compound  symmetry  system  method  result  experiment
L12 CrPt3  Pm-3m, No. 221  -3% biaxial strain in the (110) plane  GGA-PBEsol  density 18.89 g/cm³; mean distance to the nearest neighbour 2.648 Å; shortest distance from Pt to its first shell of neighbours 2.648 Å; longest distance from Pt to its first shell of neighbours 2.826 Å; strain normal to the (110) plane 3.527 %  -
trigonal V2Fe  P-3m1, No. 164  -  GGA-PBEsol  density 7.444 g/cm³; mean distance to the nearest neighbour 2.457 Å; lattice constant a 3.993 Å; lattice constant c 2.548 Å; mean distance from the Fe site to its 14 nearest neighbours 2.644 Å  -
rhombohedral Pb2Cd2SnSe5  R-3m, No. 166  R-3m order with 25% unlike pairs  r2SCAN meta-GGA  density 7.266 g/cm³; mean distance to the nearest neighbour 2.937 Å; lattice constant a 4.213 Å; lattice constant c 102.9 Å  -
monoclinic CsHgAlP2  C2/m, No. 12  -  r2SCAN meta-GGA  density 4.703 g/cm³; mean distance to the nearest neighbour 2.602 Å; lattice constant a 14.59 Å; lattice constant b 4.102 Å; lattice constant c 10.31 Å; β of the conventional cell 104.8 °  -
cubic LuWF6  Fm-3m, No. 225  -  r2SCAN meta-GGA  density 5.369 g/cm³; mean distance to the nearest neighbour 2.058 Å; lattice constant a 8.363 Å; mean distance from the Lu site to its 6 nearest neighbours 2.135 Å  -
tetragonal Cr2Rh3  I4/mmm, No. 139  -  GGA-PBEsol  density 10.35 g/cm³; mean distance to the nearest neighbour 2.501 Å; lattice constant a 3.057 Å; lattice constant c 14.17 Å; mean distance from the Cr site to its 14 nearest neighbours 2.749 Å  -
monoclinic lanthanum hafnate  C2/m, No. 12  -  r2SCAN meta-GGA  density 6.282 g/cm³; mean distance to the nearest neighbour 2.040 Å; lattice constant a 7.094 Å; lattice constant b 10.09 Å; lattice constant c 5.615 Å; β of the conventional cell 100.8 °  La2Hf2O7 (pyrochlore, Fd-3m): density 7.84 g/cm³
tetragonal Pt6SiSb  P4/mmm, No. 123  -  GGA-PBEsol  density 17.73 g/cm³; mean distance to the nearest neighbour 2.728 Å; lattice constant a 3.974 Å; lattice constant c 7.828 Å; mean distance from the Pt site to its 12 nearest neighbours 2.797 Å  -
monoclinic ordered AlSe0.5S0.5  P21/m, No. 11  -  r2SCAN+D3(BJ)  density 2.933 g/cm³; mean distance to the nearest neighbour 2.344 Å; lattice constant a 6.331 Å; lattice constant b 3.659 Å; lattice constant c 8.353 Å; β of the conventional cell 105.0 °  -
monoclinic silicon disulfide  C2/c, No. 15  -  HSE06 hybrid DFT  density 2.351 g/cm³; mean distance to the nearest neighbour 2.120 Å; lattice constant a 8.717 Å; lattice constant b 15.54 Å; lattice constant c 8.789 Å; β of the conventional cell 119.0 °  SiS2 (orthorhombic, Ibam): density 2.02 g/cm³
orthorhombic CaPdAg  Imma, No. 74  -  GGA-PBEsol  density 7.194 g/cm³; mean distance to the nearest neighbour 2.887 Å; lattice constant a 5.433 Å; lattice constant b 5.584 Å; lattice constant c 7.741 Å; mean distance from the Ag site to its 6 nearest neighbours 2.736 Å  -
MgCdHg2S4  R3m  -  r2SCAN meta-GGA  density 5.516 g/cm³; mean distance to the nearest neighbour 2.517 Å; lattice constant a 4.143 Å; lattice constant c 40.48 Å; mean distance from the S site to its 4 nearest neighbours 2.536 Å  -
Cu3S2Se  P-4m2  -  r2SCAN meta-GGA  density 5.094 g/cm³; mean distance to the nearest neighbour 2.259 Å; lattice constant a 3.725 Å; lattice constant c 15.68 Å; mean distance from the Cu site to its 4 nearest neighbours 2.276 Å  -
tetragonal Ta4V2MnFe  P4/mmm, No. 123  -  GGA-PBEsol  density 13.39 g/cm³; mean distance to the nearest neighbour 2.649 Å; lattice constant a 3.062 Å; lattice constant c 24.77 Å; mean distance from the Mn site to its 8 nearest neighbours 2.638 Å  -
inverse Heusler Fe2CoGe  -  -1% uniaxial strain along [001]  GGA-PBEsol  density 9.061 g/cm³; mean distance to the nearest neighbour 2.437 Å; shortest distance from Co to its first shell of neighbours 2.437 Å; longest distance from Co to its first shell of neighbours 2.437 Å; mean transverse strain 0.407 %  -
monoclinic PdCu2Sn4  C2/m, No. 12  -  r2SCAN meta-GGA  density 8.408 g/cm³; mean distance to the nearest neighbour 2.679 Å; lattice constant a 12.68 Å; lattice constant b 4.228 Å; lattice constant c 5.421 Å; β of the conventional cell 105.7 °  -